Calculated properties

We ran r²SCAN+rVV10 on Cu₉Ge₇Mo₄Te₂₀ (P1̄, #2) (spin polarisation off) and found that its volume is 25.8 Å³/atom.